Simulation summary

| crystal | symmetry | system | functional | remark | minimum Cl-B distance [Å] | off-center displacement of Cl from the vacancy at the nearest ideal B site [Å] |
|---|---|---|---|---|---|---|
| TaB2 | P6/mmm | V_B–Cl complex, Cl next to 1 B | DFT (r2SCAN) | the real crystal is probably full of vacancies, unlike this ideal one | 1.72 | 0.68 |